Simulation summary

RPBE//r2SCAN+rVV10 run on ZnF₂(110) plus one ZnF₂ unit, ligand transfer F* + TiCl4 → Cl* + TiFCl3, which hands Cl to the added Zn atom (originally bonded to 5 F), periodic surface cell, 1.65 nm² in area (remark: r2SCAN+rVV10 missed its lab check on barriers; a higher saddle may lie on the way; a lower path may exist; a more strongly bound state lies off this path; the product has a lower form; the saddle may be that of another motion) finished: largest cumulative energy rise from any state to a later one on the reaction and desorption pathway = 0.02 eV
HSE06 run on sapphire (Al₂O₃), Cu atom occupying an Al lattice site (CuAl), spin-polarized, total moment 1 μB at charge state -1 and 0 μB at charge state -2 (remark: such energies were too low in their lab check) finished: E_em for electron capture at q = -1 (vertical, if radiative) = 1.48 eV, vertical excitation energy from the defect level to the CBM, initial charge state -2 = 4.61 eV, vertical emission energy for radiative hole capture at charge state -2 = 3.50 eV, vertical optical transition energy for hole ionization at q = -1 = 6.63 eV
r2SCAN+rVV10 run on GaN:Zn,Si (16.7 and 16.7 cat%, respectively), layered hexagonal structure with the layers fixed flat, in-plane cell vectors of the wurtzite phase's (0001) plane scaled by +2% biaxial strain, one special quasi-random Ga₃₂Zn₈Si₈N₄₈ cell finished: unit-cell volume per cation site = 21.53 Å^3, axial ratio c/a = 1.501, (σ_xx + σ_yy)/2 with z along the plane normal, tensile positive = -7.3 GPa
r2SCAN+rVV10//rev-vdW-DF2 run on Ti(CH₃CH(CH₃)O)4(g) + 2 SiH₃Cl(g) → TiSi₂(s) + 4 CH₃C(CH₃)O↑ + 4 H₂↑ + 2 HCl↑ (remark: this method missed its lab check, putting depositions too far uphill) finished: electronic contribution to the reaction energy = 7.40 eV, Gibbs reaction energy at 200 °C, all gases at 1 bar each = 1.88 eV, Gibbs reaction energy at 300 °C, all gases at 1 bar each = 0.90 eV, Gibbs reaction energy at 400 °C, all gases at 1 bar each = -0.09 eV
r2SCAN run on 4H-SiC [P63mc], B on C's site next to a vacancy of Si, on the hexagonal site of Si and the quasi-cubic site of C, net spin 1 μB at charge +2 and 0 μB at charge +1, in a metastable form at charge +1 (remark: it has rearranged away from the named sites; a lower state was found; one charge is never the lowest (negative U); the same atoms are lower as another defect; this method missed its lab check) finished: charge-state transition level (2+/+) referenced to the VBM = 0.96 eV, charge-state transition level (2+/+) under the CBM = 1.65 eV
RPBE//rev-vdW-DF2 run on reaction Si₂H₆* → 2 SiH₃* on Si-terminated Mo₃Si(110) precovered with 3.7 N(CH₃)₂ per nm², slab area 1.35 × 10⁻¹⁴ cm² per cell (remark: the layer rearranges into a higher form than its reference, and a lower one may exist; the search may have missed a lower arrangement of the layer; the clean surface's value is doubtful; the top lies below the separated reactants or products) finished: change in transition-state energy from the clean surface, with both energies relative to the gas = 0.65 eV
rev-vdW-DF2 run on unpassivated (101̄0) face of wurtzite ZnO, ordered monolayer of the carboxylic acid C8H8O2 (R-COOH → RCOO* + H*, R = benzyl, H* on a surface anion), grafting density 2.39 molecules/nm², 2 per simulation cell (remark: not checked against measurements) finished: ΔE_rxn per molecule (vs uncoated surface + gas, negative if favourable) = -2.84 eV, grafting energy per unit area from the vapour onto the ungrafted surface (negative = favourable) = -6.8 eV/nm²
HSE06 on r2SCAN geometries run on MgZnO₂ in space group Pmc2₁ doped to 2.6×10²¹ cm⁻³ with Hf on the Zn sublattice (12.5% of sites), non-SOC calculation, ordered alloy host at its undoped r2SCAN lattice constants, periodic neutral impurity array (remark: not checked against measurements; the host is distorted throughout the cell) finished: calculated mean in-gap impurity-band position ⟨E_IB⟩ − E_VBM = 3.22 eV, calculated bottom of the impurity band in the band gap, measured from the valence band maximum = 2.62 eV, calculated E_max(in-gap impurity band) − E_v = 3.37 eV, fractional occupation of the impurity band in the band gap = 100 %, Hf character of the in-gap impurity band = 2 %, projection of the in-gap impurity band onto the atoms adjacent to Hf = 2 %